| Formula | Symmetry | System | Functional | Remark | Result |
|---|---|---|---|---|---|
| BBr3 + CH3CH(CH3)OH → BBr2OCH(CH3)2 + HBr (gas-phase protonolysis) | - | - | ωB97M-V//ωB97X-D3(BJ) | - | Eckart tunnelling factor κ at 100 °C for the highest TS 1; Eckart tunnelling factor κ at 200 °C for the highest TS 1; Eckart tunnelling factor κ at 300 °C for the highest TS 1; Eckart tunnelling factor κ at 400 °C for the highest TS 1 |
| the reaction CH3C(C)CH2* → CH3C(C)CH* + H* on Al/Ru-terminated RuAl(110) | - | - | harmonic transition-state theory on rev-vdW-DF2 | this method missed its lab check on barriers | log10 of the forward rate constant in s⁻¹ at 200 °C 7.7; log10 of the forward rate constant in s⁻¹ at 300 °C 8.6; log10 of the forward rate constant in s⁻¹ at 400 °C 9.2; log10 of the reverse rate coefficient in s⁻¹ per surface site at 300 °C, for unit coverages of the reacting species 7.4 |
| regular Si-O bond near the a-Y2O3/a-SiO2 interface | - | 0.7 Å into the amorphous SiO2 from interface 1, total charge 0, reaction: among the atoms of Si-O + a free H atom, a step that breaks Y-O, Y-O and Si-O and forms Y-O, Y-O, Y-O and O-H | DFT-HSE06 | one path at one site in one model; a more direct path may be much lower; an end point may not be fully relaxed; may include a change elsewhere in the stack; not checked against measurements | forward barrier height 1.06 eV; activation energy of the reverse reaction 1.72 eV |
| amorphous SiBCN with 8 at.% H (Si28B24N54C8H10 model) | - | reaction Si-N + HBr → Si-Br + H-N of one molecule with one Si-N bond, at one 1.78 Å bond picked for a low transition state, with the attacked Si bonded to 3 N and 1 C, and the leaving N to 3 Si at angles of 107° and 119° to the bond, in the product | r2SCAN+rVV10 | the glass is a bond-switching model; other bonds change too; the molecule splits at another bond first; the attacked bond doesn't fully break | d(Si–N) between the attacked and leaving atoms 2.01 angstrom; Si–Br_mol distance at the attacked Si 2.39 angstrom; internuclear distance r from the transferred H to the Br of the attacking molecule 2.42 angstrom; leaving N–transferred H separation 1.04 angstrom |
| near-interfacial V_O defect with one S atom added, a-HfO2 on a-In2O3 | - | 6.5 Å into the amorphous In2O3 from interface 1 | HISS | one site in one model; a metastable level in HSE06; the same calculation in HSE06 missed its lab check | E_t − E_v (+1/0), a-In2O3 1.27 eV |
| Mo2C | Pbcn | Sn migration by the vacancy mechanism, on Mo's site, paired with a vacancy of Mo, axes a < c < b | PBEsol on r2SCAN geometries | not checked against measurements; the host rearranges differently round the pair and the lone vacancy | solute–vacancy binding enthalpy at 0 K (positive when the pair is bound) 1.49 eV |
| Si2H6 adsorbed on Si-terminated C54-TiSi2(111) precovered with 15.4 F per nm² | - | 1.36 nm² cell | RPBE//rev-vdW-DF2 | the same calculation in rev-vdW-DF2 missed its lab check on clean surfaces; the surface itself rearranges; the layer rearranges into a lower form than its reference; it may split as it lands; an adsorbed state may be short-lived; the layer has a lower arrangement that the search missed; may include a further rebuilding of the surface; it binds differently on the clean surface | adsorption energy difference from the bare surface (positive if weaker) -0.03 eV |
| freestanding WS2 monolayer with adsorbed GeH4 | - | coverage 0.72 per nm², intact | rev-vdW-DF2//r2SCAN+rVV10 | not checked against measurements | ΔE_ads (negative means binding) -0.19 eV |
| substrate-free HfO2 film with a thickness of 6 cation layers, cut parallel to the (010) plane of the polar Pca21 crystal | - | polar axis c, 2×1 cell, bare, doped with 1 La for Hf and 1 interstitial H per 53 Å² cell, dopants in the outermost cation layer at the face with the higher vacuum level before doping | one-shot HSE06 on r2SCAN+rVV10 orbitals and geometries | not checked against measurements | dopant solution energy (H2O and hexagonal La2O3 consumed, monoclinic HfO2 formed) -2.161 eV per La |
| (100) surface of TiN, bare before 8.4 N per nm² were replaced by O | - | recoil ejection of TiO from the surface, kick along the outward normal to the group TiO as a whole with ligands that it shared with its neighbours, which has 2 Ti-N, 2 Ti-O and 4 O-Ti bonds to the surface and whose Ti lies 0.36 Å below the highest atom, 0.71 nm² cell at 0 K, one trajectory after a recoil of 10.32 eV | r2SCAN molecular dynamics | - | m(TiO) within the atomic spheres at t = 110.12 fs 1.08 μB; m(TiO) within the atomic spheres at t = 149.42 fs 1.05 μB; m(TiO) within the atomic spheres at t = 197.08 fs 1.16 μB |
| the reaction CHOH* → COH* + H* on Si-terminated ZrSi2(021) (axes c < a < b) | - | - | rev-vdW-DF2 | this method missed its lab check | forward barrier E_a,fwd, referenced to the adsorbed reactant 0.94 eV |
| one Co adatom on H/Ge(100)-(2×1) with H–Ge–Ge–H dimers | - | including any reaction with the surface | r2SCAN+rVV10 | this method missed its lab check; an atom lies within the surface; it reacts with the surface, and a lower structure may well be missing | E_b = E_slab + E_atom − E_slab+atom 2.66 eV |
| Si (silicon) | - | Zn_Si-Zn_Si associate, net spin 2 μB at charge 0 and 1 μB at charge -1 | HISS | the spin is unsure; such barriers missed their lab check, and real ones can be far lower | activation barrier for capture of a hole at charge -1, Marcus model 0.30 eV |
| substitutional F on the O site in amorphous Ga-Zn-O (Ga:Zn = 1:5) | - | at an O site originally bonded to Zn at 1.82 Å, Zn at 2.05 Å, Zn at 2.12 Å, Zn at 2.18 Å | DFT-r2SCAN | a learned potential made the glass; not checked against measurements; one site in one model | Fermi level, counted upwards from the conduction band minimum, at which the ion takes two electrons and parts into a neutral O vacancy and a distant ion (charge +1) 0.41 eV |
| aqueous oxidation of the Si-B bond of SiH2(OH)-BH3⁻ (a cluster model of boron-doped silicon) by H2SO5 | - | 3 further explicit waters, etchant at 1 mol/L, its parts already together, multistep oxidation | r2SCAN-D4/SMD//B3LYP-D4 | this method missed its lab check | ΔG of the reactant complex vs. separated reactants (25 °C) 2.8 kJ mol⁻¹; Gibbs free energy change from the isolated reactants to the first transition state, which involves hydrogen transfer, at 25 °C 54.9 kJ mol⁻¹; free energy at 25 °C of the 1st intermediate, before bond scission, taking the separated reactants as zero -19.2 kJ mol⁻¹; free energy of the second transition state (Si–O bond formation and hydrogen transfer) with respect to the isolated reactants at 25 °C -13.8 kJ mol⁻¹; ΔG(IM2) relative to isolated reactants (adduct, T = 25 °C) -14.4 kJ mol⁻¹; ΔG(separated reactants → adduct IM3) at 25 °C -14.1 kJ mol⁻¹ |
| adsorbed Si2H6 on tetragonal WSi2(112) (Si termination, 12.9 O/nm² preadsorbed) | - | 1.24 nm² cell | RPBE//rev-vdW-DF2 | the same calculation in rev-vdW-DF2 missed its lab check on clean surfaces; the surface itself rearranges; may include a further rebuilding of the surface; it binds differently on the clean surface | adsorption energy difference from the bare surface (positive if weaker) 0.05 eV |
| an O vacancy with added NH near the interface of monoclinic HfO2(001) on amorphous SiO2 | - | 0.7 Å into the monoclinic HfO2 from interface 1 | HISS | one site in one model; the passivant doesn't stay bonded at the defect; the defect moves or rebonds away from this site; includes a wider rearrangement of the stack; the same calculation in HSE06 missed its lab check | thermodynamic transition level ε(+5/+4) referenced to the valence band maximum of monoclinic HfO2 1.06 eV |
| pseudomorphic Al0.25Ga0.75As/GaAs(001) | - | Ga atom (bonded to 4 As at 2.44 to 2.49 Å; 2.5 Å from the defect's centre; 6.3 Å into the Al0.25Ga0.75As from the interface) at interstitial H (charge -1; 4.8 Å into the Al0.25Ga0.75As from the interface) in a stack | HSE06 ΔSCF | atoms' shifts narrowly missed their lab check; one small model of the interface; the alloy is an ordered stand-in; includes this model's interface dipole | Ga 2p BE shift (reference: mean line position inside defect-free GaAs) -0.33 eV |
| 4H-silicon carbide | - | substitutional vanadium on the Si site, 4H polytype, charge 0, spin 1/2, on the quasi-cubic site of Si, about Cs symmetry, nucleus: Si with 4 C at 1.87 to 1.89 Å, 3.09 Å from the atom with the most spin, mean of 2 alike, the lower in isotropic coupling's size of 2 such | DD-PBE0 on HSE06 geometries | the isotropic part lacks core polarization | ²⁹Si isotropic hf coupling (A_xx + A_yy + A_zz)/3 -1.66 MHz; ²⁹Si dipolar hyperfine coupling T (A∥ = a_iso + 2T) -0.38 MHz |
| alpha-quartz silicon dioxide | P3_221 | v_O-S_O associate, charge -1, spin 1/2, about C1 symmetry, nucleus: Si with 2 O at 1.66 to 1.69 Å, 1 S at 2.15 Å and 1 Si at 2.37 Å, with the most spin | DD-PBE0 on HSE06 geometries | a lower, rearranged state exists | Voronoi spin population of the atom 0.333 electrons |
| amorphous HfO2 surface with OH at an areal density of 6.7 nm⁻² | - | surface O atom (bonded to H and Hf, and to Zr of the adsorbate; accepting an H bond from O; 1.7 Å below the adsorbate-free surface's top heavy atom) beside the adsorbed product of the step O-H* + ZrCp(NMe2)3 → O-Zr(C5H5)(NMe2)2* + HNMe2, coverage 0.84 per nm² | PBEsol ΔSCF on r2SCAN+rVV10 geometries | its lab check passed, but had no case like this; one small patch, and a learned potential made the glass; the product may have lower forms | E_B(O 1s) (adsorbate-free surface E_vac = 0, calibrated to one experimental line) 535.84 eV; XPS chemical shift of O 1s from the substrate component 1.33 eV |
| Si dangling bond back-bonded to two Si and one O near the HfSiO4/Si(001) interface | - | 0.7 Å into the Si from interface 1, the upper (001) face of Si against HfSiO4, total charge 0, reaction: among the atoms of Si• + HCl, a step that breaks O-Hf and O-H and forms Si-H and Si-Cl | HISS | one path at one site in one model; a more direct path may be much lower; the start was held apart, and is no minimum; not checked against measurements | forward barrier height 0.58 eV |
| the gas-phase protolysis WH2Cp2 + CH3SH → WH(CH3S)Cp2 + H2 | - | - | ωB97X-D3(BJ) | - | bond length r(W–H) (reactant 1, reacting bond) 1.70 angstrom; Mayer bond order of the reacting W-H bond in the first reactant 0.90; net charge on the W atom in reactant 1 by Hirshfeld partitioning 0.17 e; separation between the H and S atoms of the second reactant's reacting bond 1.34 angstrom; Mayer bond order (MBO) of the reactive H–S bond in the second reactant 0.98 |
| H in place of one Al atom in the top plane of the Al-terminated NiAl(100) surface | - | H sits at the side of the vacancy, whose formation is included | rev-vdW-DF2 | this method missed its lab check on pure metals; the clean slab may be magnetic; metastable, as the impurity lies lower away from the site | defect formation energy of substitutional H at Al site, referenced to gaseous ½ H2 and elemental solid Al 0.78 eV |
| Y/P co-substituted HfO2 (monoclinic, P21/c) with cation fractions of 6.25% and 6.25%, respectively | - | stress-free, one quasi-random Hf28Y2P2O64 cell | DFT-r2SCAN | - | tr(ε^S)/3 (static, relative) 17.5; smallest principal component of the clamped static dielectric tensor 14.7; intermediate principal component of the static permittivity tensor (clamped) 16.9; largest principal static ε_r at constant strain 20.9 |
| F-doped rutile GeO2 (P42/mnm) with 3.12% of the O sites substituted (2.2×10²¹ cm⁻³) | - | periodic array of neutral dopants, at the undoped r2SCAN lattice, no spin-orbit coupling | HSE06 on r2SCAN geometries | this method missed its lab check | cc component of the optical mass tensor for undoped host bands rigidly filled to the same electron density 0.464 m₀; basal-plane (⊥ c) electron conductivity mass of the pristine host under equivalent rigid-band n-type doping 0.572 m₀ |
| the reaction Ni(EtCp)2* → Ni(EtCp)* + (EtCp)* on Al-terminated Ni2Al3(10-11) | - | - | optB88-vdW//rev-vdW-DF2 | the same calculation in rev-vdW-DF2 missed its lab check; DFT didn't follow the whole path; the saddle is mainly another motion than the bond's breaking | forward barrier E_a,fwd, referenced to the adsorbed reactant 0.87 eV; E_TS relative to the gas-phase reactant -1.33 eV |
| TiAl (titanium aluminide) | P4/mmm | He_i defect, another low site, He next to 2 Ti and 2 Al, 1.57 Å from the nearest ideal Ti site | DFT-r2SCAN | run without spin, though r2SCAN would give the crystal moments | shortest helium-titanium distance 1.77 angstrom; shortest helium-aluminum distance 2.15 angstrom |
| clean Si(001)-2×1, with its top two layers of Ge | - | neutral Te atom on Si's site, 2.36 nm² cell | rev-vdW-DF2//r2SCAN+rVV10 | r2SCAN+rVV10 missed its lab check; may include the trapping of the dopant's carrier | energy of the atom in the third layer between the dimer rows relative to the ninth layer -0.84 eV; sixth-layer segregation energy, referenced to the ninth layer, negative if favourable -0.17 eV |
| bare monoclinic ZrO2(-111) | - | Zn atom (bonded to 2 C, and to 2 O of the surface) of intact adsorbed ZnEt2, coverage 0.75 per nm² | r2SCAN on r2SCAN+rVV10 geometries | - | Bader charge on Zn in the ground state 0.94 e; Bader charge of Zn with the core hole (hole charge included) 1.49 e; screening electrons gained by the adsorbate with the core hole (Bader count, which overstates charge transfer) 0.21 |
| P substituting for Cu at the Σ5 (310)[001] symmetric tilt grain boundary in θ-CuAl2 | - | 1.1 solute atoms per nm² | r2SCAN + Landauer transport | this method missed its lab check on pure metals' clean boundaries; may include another fault beside the boundary; may not be converged | solute-induced increase in specific grain boundary resistance 0.127 fΩ m²; areal resistance 0.629 fΩ m²; mean reflection coefficient for electrons 36.8 %; Landauer conductance divided by cross-sectional area 0.5851 ×10¹⁵ S/m² |
| Ni-terminated δ-Ni2Si(100) slab with C in a subsurface interstitial position | - | axes b < a < c, 1.9 C atoms/nm², most stable site 2.15 to 4.3 Å deep | rev-vdW-DF2 | - | lowest of the three vibrational frequencies of C (host atoms fixed) 479 1/cm; second lowest of the three C normal-mode frequencies in a rigid host 644 1/cm; highest of the three C normal-mode frequencies in a rigid host 778 1/cm |